| Crystal | Space group | Case | Method | Remark | N(E) within ~0.2 eV of EF [states/eV per atom] |
|---|---|---|---|---|---|
| orthorhombic perovskite strontium molybdate(IV) | Imma | +4.5% shear strain between [100] and [001] | DFT (PBEsol) | doubtful | 0.402 |